Calculated properties

Formula & Space group & System & Method & Remark & Result \\
\hline
the gas-phase ion-pair formation e⁻ + Ru(PMe3) → Ru⁻ + PMe3⁺ + e⁻ & - & - & r²SCAN-D4//ωB97X-D3(BJ) & not checked against measurements; an atom's spin-orbit lowering may be too small & reaction threshold energy from thermochemistry at 0 K 8.22 eV \\
extra O atom at an interstitial site near the amorphous HfO$_{2}$/amorphous InGaZnO$_{4}$ interface & - & 0.5 Å into the amorphous HfO2 from interface 1, bonded to 1 Hf + 1 O + 1 Zn at charge 0, bonded to 1 Hf + 1 In + 1 Zn at charge -2, Fermi level at the VBM of amorphous InGaZnO4, against O2 molecules & HSE & one site in one model; not checked against measurements & defect formation energy E$_{f}$ for q = 0 0.47 eV \\
bare Cu(111) & - & reaction [C6H13S]* + HfCl4 → Cl* + [C6H13S]HfCl3 at a full inhibitor layer of hexanethiol (bound by HexSH → C6H13S* + ½ H2; 6.1 per nm²), 1.48 nm² cell, gas at 10 Pa & transition-state theory on optB88-vdW//r²SCAN+rVV10 & not checked against measurements; from a constrained structure, not a true saddle; the final products' energy is unknown; with estimated vibrations & base-10 logarithm of the per-site net rate in s⁻¹ at 150 °C, assuming no competing reactions -40.9; base-10 logarithm of the per-site net rate in s⁻¹ at 250 °C, assuming no competing reactions -33.1; base-10 logarithm of the per-site net rate in s⁻¹ at 350 °C, assuming no competing reactions -27.7 \\
Si–O bond cleavage in SiH$_{3}$–OSiH$_{3}$ (HSQ cluster model) by HF in aqueous solution & - & 3 additional explicit H₂O, etchant at 1 mol L⁻¹, associative reaction path & r²SCAN-D4/SMD//B3LYP-D4 & this method missed its lab check & relative Gibbs energy of the pre-reactive complex (25 °C, separated reactants as zero) 30.1 kJ/mol; ΔG(INT1, adduct) at 25 °C relative to separated reactants 45.7 kJ/mol; Gibbs free energy of the second intermediate (adduct) relative to the separated reactants at 25 °C 26.6 kJ/mol; ΔG of the product complex vs. separated reactants (25 °C) 20.7 kJ/mol \\
aqueous-phase water attack that breaks the Si-O bond of the Si oxynitride model cluster Si(NH$_{2}$)(OH)$_{2}$-OSiH$_{3}$ & - & associative pathway in pure water, 3 extra explicit H2O & LC-ωPBE-D3(BJ)/SMD//B3LYP-D4 & this method missed its lab check & relative Gibbs energy of the pre-reactive complex (25 °C, separated reactants as zero) 11.7 kJ/mol; ΔG$_{TS1}$ vs. isolated reactants (Si–O bond making plus 2 H transfers, T = 25 °C) 49.9 kJ/mol; relative Gibbs energy of the intermediate adduct (25 °C, separated reactants taken as zero) -11.0 kJ/mol; free energy of the second transition state (Si–O bond breaking) relative to the isolated reactants at 25 °C 59.3 kJ/mol; ΔG of the product complex vs. separated reactants (25 °C) 9.1 kJ/mol \\
vacuum-separated HfO$_{2}$ (001) slab containing 7 cation planes and constructed from the non-centrosymmetric orthorhombic structure (space group Pca2_1) & - & polar c axis, bare surfaces, positive and negative faces defined by the polarization before relaxation & one-shot HSE06 on r²SCAN+rVV10 orbitals and geometries & not checked against measurements; the film left that phase as it relaxed, and what it became depends on the search; the k-mesh can miss a band edge & ionisation energy E$_{I}$ on the P+ side 8.20 eV; IP (P⁻ surface) 8.27 eV; E$_{ea}$ (positively polarised face) 2.77 eV; E$_{ea}$ (negatively polarised face) 2.83 eV; calculated bandgap energy (counting any surface states) 5.43 eV \\
single N-for-O substitution in amorphous-phase In$_{2}$O$_{3}$ & - & at an O site with original In–O bond lengths of 2.02, 2.10 and 2.16 Å, E$_{F}$ at the CBM, referenced to ½N$_{2}$ and ½O$_{2}$ & DD-PBE0 & a learned potential made the glass; not checked against measurements, and a related check on crystals missed; one site in one model & E^f (q = +1) 5.33 eV; E^f (q = -1) 4.41 eV \\
the gas-phase dissociative electron attachment e⁻ + BiH2 → BiH + H⁻ & - & - & r²SCAN-D4//ωB97X-D3(BJ) & not checked against measurements & reaction threshold energy from thermochemistry at 0 K 1.44 eV \\
few-layer MoSe$_{2}$ (N = 3) in the AbA CaC AbA configuration & - & stacking listed bottom to top, anions in uppercase, symmetric dual-gate doping, electronic temperature 300 K, fixed atomic positions & r²SCAN+rVV10 & not checked against measurements & fraction of carriers in layer 1 from the bottom at an electron density of 1×10¹³ cm⁻² 0.24; fraction of carriers in layer 2 from the bottom at an electron density of 1×10¹³ cm⁻² 0.51; fraction of carriers in layer 3 from the bottom at an electron density of 1×10¹³ cm⁻² 0.24; fraction of carriers in layer 1 from the bottom at an electron density of 3×10¹³ cm⁻² 0.29; fraction of carriers in layer 2 from the bottom at an electron density of 3×10¹³ cm⁻² 0.42; fraction of carriers in layer 3 from the bottom at an electron density of 3×10¹³ cm⁻² 0.29 \\
wurtzite AlN with Li on 4.17% of the cation sites and P on 4.17% of the cation sites & - & stress-free, one quasi-random Al44Li2P2N48 cell & DFT-LDA & the same calculation in HSE06 missed its lab check & calculated bandgap energy (counting any defect levels) 3.32 eV \\
(110) 180° DW in the tetragonal phase of PbTiO$_{3}$ & - & with a and b clamped to SrTiO3 & HSE06 on r²SCAN+rVV10 geometries & not checked against measurements & calculated bandgap energy (of a single domain, on the supercell's k-mesh) 2.90 eV; calculated bandgap energy (with the walls, on the supercell's k-mesh) 2.92 eV; ΔE$_{v}$ (relative to single domain) -0.04 eV; CBO relative to a single domain -0.02 eV \\
monoclinic ordered In$_{0.125}$Al$_{0.875}$N & Cm, no. 8 & lead replacing indium, alloy with ordered site occupancies & r²SCAN & - & nearest-neighbour Pb–N distance, charge state 0 2.20 angstrom; lead displacement from the lattice site in the 0 charge state 0.06 angstrom; nearest-neighbour Pb–N distance, charge state -1 2.25 angstrom; lead displacement from the lattice site in the -1 charge state 0.14 angstrom \\
the aqueous cleavage of the Y-O bond of YCl2(H2O)-OY(OH)2(H2O) (a cluster model of Y2O3) by HF & - & 3 further explicit waters, etchant at 1 mol/L, a path on which the metal first binds the new group & ωB97M-V/SMD//B3LYP-D4 & this method missed its lab check; includes the metal's uptake of water; the metal may hold too few waters; forms with a further bridge, which can be much lower, were left out & relative electronic energy of the pre-reactive complex (separated reactants set to zero) -193.4 kJ/mol; electronic energy of the Y–F bond-forming first transition state with respect to the separated reactants -180.3 kJ/mol; ΔE$_{elec}$(separated reactants → IM1, bond unbroken, new metal-bound group other than H2O) -212.3 kJ/mol; second-step (2 H transfers) transition-state electronic energy relative to the reactants at infinite separation -161.2 kJ/mol; ΔE$_{elec}$ (separated reactants → Int2, bond intact, new metal-bound group other than H2O) -177.6 kJ/mol; third-step (Y–O bond scission) transition-state electronic energy relative to the reactants at infinite separation -166.2 kJ/mol \\
cubic Li$_{2}$CuSn & F$\bar{4}$3m, no. 216 & at the r2SCAN equilibrium geometry & r²SCAN + Boltzmann transport with a constant relaxation time & this method missed its lab check on Hall coefficients for a constant mean free path & ordinary Hall coefficient R$_{0}$ in the weak-field limit at 295 K (negative for electron-like carriers) 1.84 ×10⁻¹⁰ m³/C \\
amorphous Si$_{3}$N$_{4}$ surface with 4.3 NH$_{2}$ nm⁻² and 4.3 NH nm⁻² & - & reaction [C2F3O2]* + HfCl4 → Cl* + [C2F3O2]HfCl3 at a full inhibitor layer of CF3COOH (bound by CF3COOH + NH2* → C2O2F3* + NH3; 3.4 per nm²), less one molecule per cell,, surface cell area 1.16 nm², p = 10 Pa & transition-state theory on ωB97M-V//r²SCAN+rVV10 & not checked against measurements; its edge-sharing tetrahedra may be unusually reactive; one patch of a glass that a learned potential made; the slab has a lower form; with estimated vibrations & log10(k/s⁻¹) from the adsorbed state at 250 °C -6.7 \\
4-layer stack of InSe in AbbA BccB AbbA BccB stacking & - & site order: bottom to top, uppercase = anion & DFT-LDA & not checked against measurements & E$_{VBM}$ − E$_{vac}$ (top side) -5.545 eV; CBM energy referenced to the top-surface vacuum level -4.875 eV \\
cubic AlSb (aluminium antimonide) & F$\bar{4}$3m, no. 216 & tin replacing antimony, q = -1, n$_{def}$ = 1 × 10²⁰ cm⁻³, no scattering by free carriers & HSE06 (partly with r²SCAN force constants) + T-matrix and Boltzmann transport & the same calculation in r2SCAN missed its lab check on dopants that give free carriers; the defect's scattering is probably a little low; the change in the bonds probably reaches beyond the atoms calculated & 300 K lattice thermal conductivity with phonon MFPs boundary-limited to 20 nm 5.85 W/m-K; 300 K lattice thermal conductivity with phonon MFPs boundary-limited to 100 nm 15.6 W/m-K; 300 K lattice thermal conductivity with phonon MFPs boundary-limited to 1000 nm 36.7 W/m-K \\
parallel-stacked bilayer BN sliding from the Ab Bc to the Ab Ca configuration & - & site order: bottom to top, uppercase = anion & optB86b-vdW & not checked against measurements; sensitive to the choice of valence shells & formation energy of a shear domain wall within the FK model 0.721 eV/nm; tensile domain wall energy (Frenkel-Kontorova model) 1.155 eV/nm; tensile DW width (FK model) 10.83 nm \\
the reaction RuCl(CO)* → RuCl* + CO* on Ru(0001) & - & - & rev-vdW-DF2 & this method puts whole depositions too far uphill & surface reaction energy ΔE, each adsorbate in its own cell 0.06 eV \\
protonolysis reaction CuCl(g) + CH$_{3}$OH(g) → Cu(CH$_{3}$O)(g) + HCl(g) & - & - & CCSD(T)//ωB97X-D3(BJ) & the same calculation in ωB97M-V missed its lab check on transition metals' reaction enthalpies & molar reaction enthalpy Δ$_{r}$H at T = 298 K 125.5 kJ/mol \\
rock-salt magnesium monoxide & - & boron replacing oxygen, 1×10²⁰ cm⁻³ defects in the +3 charge state, B displaced on relaxation into an interstitial–vacancy-like pair, without phonon–carrier scattering & HSE06 (partly with r²SCAN force constants) + T-matrix and Boltzmann transport & the same calculation in r2SCAN missed its lab check on dopants that give free carriers & ⟨τ$_{ph}$-def⁻¹⟩ at 2 THz (mass difference only) 0.0037 ns⁻¹; ⟨τ$_{ph}$-def⁻¹⟩ at 3 THz (mass difference only) 0.018 ns⁻¹; ⟨τ$_{ph}$-def⁻¹⟩ at 4 THz (mass difference only) 0.051 ns⁻¹; ⟨τ$_{ph}$-def⁻¹⟩ at 6 THz (mass difference only) 0.20 ns⁻¹; ⟨τ$_{ph}$-def⁻¹⟩ at 8 THz (mass difference only) 0.28 ns⁻¹; ⟨τ$_{ph}$-def⁻¹⟩ at 12 THz (mass difference only) 10 ns⁻¹ \\
amorphous Al2O3 on monolayer WSe2 & - & O atom (bonded to 4 Al at 1.86 to 2.27 Å; 6.1 Å into the amorphous Al2O3 from the interface) in a stack & HSE06 on HSE06+D3(BJ) geometries & one small model of the interface & q_O (IAO, ground state) -0.87 e \\
the gas-phase protolysis Ni(CH2CHCH2)2 + HCOOH → Ni(CH2CHCH2)(HCOO) + CH3CHCH2 & - & - & PBE0-D3(BJ)//ωB97X-D3(BJ) & the same calculation in ωB97M-V missed its lab check on transition metals' reaction enthalpies & molar reaction enthalpy Δ$_{r}$H at T = 298 K -30.5 kJ/mol \\
pseudomorphic Al0.25Ga0.75N on GaN(0001) & - & Ga atom (bonded to 4 N at 1.94 to 1.96 Å; 3.4 Å from the defect's centre; 1.6 Å into the Al0.25Ga0.75N from the interface at the Ga face (0001) of GaN) at interstitial H (charge +1; 2.7 Å into the Al0.25Ga0.75N from the interface at the Ga face (0001) of GaN) in a stack & r²SCAN ΔSCF on HSE06 geometries & atoms' shifts narrowly missed their lab check; one small model of the interface; the alloy is an ordered stand-in & Ga 2p binding energy shift with respect to the same atom without the defect 0.30 eV \\